formula & symmetry & method & result & experiment \\
\hline
K3MnCl7 & P4/mbm & r2SCAN+U+rVV10 shifted to the HSE06 gap & long-wavelength index of refraction 1.94; high-frequency dielectric constant 3.76; refractive index at a wavelength of 589 nm 2.41; zero-frequency electronic birefringence Δn(0) 0.008; birefringence value (Δn) at λ = 589 nm 0.018; direct-transition absorption onset at α = 1 × 10⁴ cm⁻¹ 2.12 eV & - \\
CuMg14NiO16 & P4/mmm & r2SCAN+U shifted to the HSE06 gap & long-wavelength index of refraction 1.75; high-frequency dielectric constant 3.06; refractive index at a wavelength of 589 nm 1.80; zero-frequency electronic birefringence Δn(0) 0.160; birefringence value (Δn) at λ = 589 nm 0.248; νd 14 & - \\
Na₂YPuO₆ & No. 146 & r2SCAN shifted to the HSE06 gap & long-wavelength index of refraction 2.12; high-frequency dielectric constant 4.51; refractive index at a wavelength of 589 nm 2.25; zero-frequency electronic birefringence Δn(0) 0.000; birefringence value (Δn) at λ = 589 nm 0.001; νd 11 & - \\
RbNbO(SO₄)₂ & No. 62 & r2SCAN shifted to the HSE06 gap & long-wavelength index of refraction 1.68; high-frequency dielectric constant 2.82; refractive index at a wavelength of 589 nm 1.70; zero-frequency electronic birefringence Δn(0) 0.045; birefringence value (Δn) at λ = 589 nm 0.044; νd 40 & - \\
Co₄InO₈ & No. 8 & r2SCAN+U shifted to the HSE06 gap & long-wavelength index of refraction 2.45; high-frequency dielectric constant 6.02; refractive index at a wavelength of 589 nm 2.77; direct-transition absorption onset at α = 1 × 10⁴ cm⁻¹ 2.23 eV; theoretical offset of the absorption onset above the band gap 0.24 eV; direct-transition absorption onset at α = 10 × 10⁴ cm⁻¹ 2.49 eV & - \\
C4H4CdCl2N6 & C2/c & r2SCAN+rVV10 shifted to the HSE06 gap & long-wavelength index of refraction 1.73; high-frequency dielectric constant 3.00; refractive index at a wavelength of 589 nm 1.76; zero-frequency electronic birefringence Δn(0) 0.086; birefringence value (Δn) at λ = 589 nm 0.090; νd 40 & - \\
CaGdAlO₄ & No. 107 & r2SCAN shifted to the HSE06 gap & long-wavelength index of refraction 1.93; high-frequency dielectric constant 3.71; refractive index at a wavelength of 589 nm 1.95; zero-frequency electronic birefringence Δn(0) 0.034; birefringence value (Δn) at λ = 589 nm 0.035; νd 48 & CaGdAlO4 (I4/mmm): refractive index = 1.916 (at 1060 nm) \\
BaCa3Br8 & R-3m & r2SCAN+rVV10 shifted to the HSE06 gap & long-wavelength index of refraction 1.76; high-frequency dielectric constant 3.10; refractive index at a wavelength of 589 nm 1.79; zero-frequency electronic birefringence Δn(0) 0.036; birefringence value (Δn) at λ = 589 nm 0.038; νd 35 & - \\
K₂MgV₂O₇ & No. 136 & r2SCAN shifted to the HSE06 gap & long-wavelength index of refraction 1.75; high-frequency dielectric constant 3.07; refractive index at a wavelength of 589 nm 1.79; zero-frequency electronic birefringence Δn(0) 0.054; birefringence value (Δn) at λ = 589 nm 0.055; νd 29 & - \\
La₂HgO₂S₂ & No. 137 & r2SCAN shifted to the HSE06 gap & long-wavelength index of refraction 2.43; high-frequency dielectric constant 5.89; refractive index at a wavelength of 589 nm 2.59; zero-frequency electronic birefringence Δn(0) 0.017; birefringence value (Δn) at λ = 589 nm 0.035; direct-transition absorption onset at α = 1 × 10⁴ cm⁻¹ 2.68 eV & - \\
RaScAtO₆ & No. 149 & r2SCAN shifted to the HSE06 gap & long-wavelength index of refraction 1.93; high-frequency dielectric constant 3.74; refractive index at a wavelength of 589 nm 2.01; zero-frequency electronic birefringence Δn(0) 0.092; birefringence value (Δn) at λ = 589 nm 0.117; direct-transition absorption onset at α = 1 × 10⁴ cm⁻¹ 2.99 eV & - \\
Na₂BCl₅ & No. 8 & r2SCAN+rVV10 shifted to the HSE06 gap & long-wavelength index of refraction 1.58; high-frequency dielectric constant 2.51; refractive index at a wavelength of 589 nm 1.60; zero-frequency electronic birefringence Δn(0) 0.090; birefringence value (Δn) at λ = 589 nm 0.097; νd 43 & - \\
K₂UO₄ & No. 55 & r2SCAN shifted to the HSE06 gap & long-wavelength index of refraction 1.82; high-frequency dielectric constant 3.31; refractive index at a wavelength of 589 nm 1.86; zero-frequency electronic birefringence Δn(0) 0.174; birefringence value (Δn) at λ = 589 nm 0.200; νd 30 & - \\
Sr₂ZnBiSb & No. 36 & r2SCAN shifted to the HSE06 gap+SOC & long-wavelength index of refraction 3.61; high-frequency dielectric constant 13.0; refractive index at a wavelength of 589 nm 4.23; zero-frequency electronic birefringence Δn(0) 0.112; birefringence value (Δn) at λ = 589 nm 0.291; direct-transition absorption onset at α = 1 × 10⁴ cm⁻¹ 0.40 eV & - \\
MgPu2Br6 & C2/m & r2SCAN+rVV10 shifted to the HSE06 gap & long-wavelength index of refraction 2.45; high-frequency dielectric constant 5.98; refractive index at a wavelength of 589 nm 1.55; zero-frequency electronic birefringence Δn(0) 1.011; birefringence value (Δn) at λ = 589 nm 0.850; direct-transition absorption onset at α = 1 × 10⁴ cm⁻¹ 1.25 eV & - \\
Li6US6 & R-3m & r2SCAN shifted to the HSE06 gap & long-wavelength index of refraction 2.16; high-frequency dielectric constant 4.66; refractive index at a wavelength of 589 nm 2.36; zero-frequency electronic birefringence Δn(0) 0.021; birefringence value (Δn) at λ = 589 nm 0.023; direct-transition absorption onset at α = 1 × 10⁴ cm⁻¹ 2.47 eV & - \\
La₃AuS₆ & No. 2 & r2SCAN+rVV10 shifted to the HSE06 gap & long-wavelength index of refraction 2.70; high-frequency dielectric constant 7.31; refractive index at a wavelength of 589 nm 3.28; zero-frequency electronic birefringence Δn(0) 0.459; birefringence value (Δn) at λ = 589 nm 0.993; direct-transition absorption onset at α = 1 × 10⁴ cm⁻¹ 1.92 eV & - \\
Cm₂O₂(SO₄) & No. 15 & r2SCAN shifted to the HSE06 gap & long-wavelength index of refraction 1.90; high-frequency dielectric constant 3.63; refractive index at a wavelength of 589 nm 1.93; zero-frequency electronic birefringence Δn(0) 0.044; birefringence value (Δn) at λ = 589 nm 0.048; νd 59 & - \\
Ag8SiS6 & Pna21 & r2SCAN shifted to the HSE06 gap & long-wavelength index of refraction 2.69; high-frequency dielectric constant 7.23; refractive index at a wavelength of 589 nm 3.01; zero-frequency electronic birefringence Δn(0) 0.043; birefringence value (Δn) at λ = 589 nm 0.039; direct-transition absorption onset at α = 1 × 10⁴ cm⁻¹ 1.83 eV & - \\
Cu₆TeSe₂ & No. 15 & r2SCAN shifted to the HSE06 gap & long-wavelength index of refraction 3.90; high-frequency dielectric constant 15.2; refractive index at a wavelength of 589 nm 4.44; zero-frequency electronic birefringence Δn(0) 0.164; birefringence value (Δn) at λ = 589 nm 1.102; direct-transition absorption onset at α = 1 × 10⁴ cm⁻¹ 0.95 eV & - \\
PtRuO4 & I41md & r2SCAN shifted to the HSE06 gap & long-wavelength index of refraction 3.23; high-frequency dielectric constant 10.4; refractive index at a wavelength of 589 nm 4.14; zero-frequency electronic birefringence Δn(0) 0.084; birefringence value (Δn) at λ = 589 nm 0.088; direct-transition absorption onset at α = 1 × 10⁴ cm⁻¹ 1.95 eV & - \\
LiAtO3 & P63 & r2SCAN shifted to the HSE06 gap & long-wavelength index of refraction 2.22; high-frequency dielectric constant 4.91; refractive index at a wavelength of 589 nm 2.30; zero-frequency electronic birefringence Δn(0) 0.153; birefringence value (Δn) at λ = 589 nm 0.171; νd 20 & - \\
CsCr3V2Se8 & C2/m & r2SCAN shifted to the HSE06 gap & long-wavelength index of refraction 3.62; high-frequency dielectric constant 13.1; refractive index at a wavelength of 589 nm 3.33; zero-frequency electronic birefringence Δn(0) 0.217; birefringence value (Δn) at λ = 589 nm 0.664; direct-transition absorption onset at α = 1 × 10⁴ cm⁻¹ 0.46 eV & - \\
Cr₂PaTiO₈ & No. 119 & r2SCAN+U shifted to the HSE06 gap & long-wavelength index of refraction 2.40; high-frequency dielectric constant 5.78; refractive index at a wavelength of 589 nm 2.61; zero-frequency electronic birefringence Δn(0) 0.159; birefringence value (Δn) at λ = 589 nm 0.196; direct-transition absorption onset at α = 1 × 10⁴ cm⁻¹ 2.60 eV & - \\
Rb₂K₃PuO₆ & No. 12 & r2SCAN shifted to the HSE06 gap & long-wavelength index of refraction 1.85; high-frequency dielectric constant 3.43; refractive index at a wavelength of 589 nm 1.92; zero-frequency electronic birefringence Δn(0) 0.018; birefringence value (Δn) at λ = 589 nm 0.025; νd 14 & - \\
NaLiGe₂Cl₆ & No. 146 & r2SCAN+rVV10 shifted to the HSE06 gap & long-wavelength index of refraction 1.83; high-frequency dielectric constant 3.35; refractive index at a wavelength of 589 nm 1.88; zero-frequency electronic birefringence Δn(0) 0.024; birefringence value (Δn) at λ = 589 nm 0.029; νd 24 & - \\
Sr₂HfVO₆ & No. 12 & r2SCAN+U shifted to the HSE06 gap & long-wavelength index of refraction 2.11; high-frequency dielectric constant 4.45; refractive index at a wavelength of 589 nm 2.18; zero-frequency electronic birefringence Δn(0) 0.088; birefringence value (Δn) at λ = 589 nm 0.114; direct-transition absorption onset at α = 1 × 10⁴ cm⁻¹ 2.55 eV & - \\
Na7Ga2P5 & P21/m & r2SCAN shifted to the HSE06 gap & long-wavelength index of refraction 2.73; high-frequency dielectric constant 7.46; refractive index at a wavelength of 589 nm 3.21; zero-frequency electronic birefringence Δn(0) 0.162; birefringence value (Δn) at λ = 589 nm 0.223; direct-transition absorption onset at α = 1 × 10⁴ cm⁻¹ 2.06 eV & - \\
Rb₂SeF₆ & No. 164 & r2SCAN shifted to the HSE06 gap & long-wavelength index of refraction 1.63; high-frequency dielectric constant 2.66; refractive index at a wavelength of 589 nm 1.66; zero-frequency electronic birefringence Δn(0) 0.021; birefringence value (Δn) at λ = 589 nm 0.020; νd 35 & - \\
AgCuTiS₃ & No. 11 & r2SCAN shifted to the HSE06 gap & long-wavelength index of refraction 3.29; high-frequency dielectric constant 10.8; refractive index at a wavelength of 589 nm 3.89; zero-frequency electronic birefringence Δn(0) 0.404; birefringence value (Δn) at λ = 589 nm 0.492; direct-transition absorption onset at α = 1 × 10⁴ cm⁻¹ 1.19 eV & - \\
Li₂TiS₃ & No. 12 & r2SCAN shifted to the HSE06 gap & long-wavelength index of refraction 2.94; high-frequency dielectric constant 8.64; refractive index at a wavelength of 589 nm 4.43; zero-frequency electronic birefringence Δn(0) 0.325; birefringence value (Δn) at λ = 589 nm 1.300; direct-transition absorption onset at α = 1 × 10⁴ cm⁻¹ 1.97 eV & - \\
C₉H₁₄Br₂N₄ & No. 11 & r2SCAN+rVV10 shifted to the HSE06 gap & long-wavelength index of refraction 1.73; high-frequency dielectric constant 3.00; refractive index at a wavelength of 589 nm 1.76; zero-frequency electronic birefringence Δn(0) 0.109; birefringence value (Δn) at λ = 589 nm 0.117; νd 31 & - \\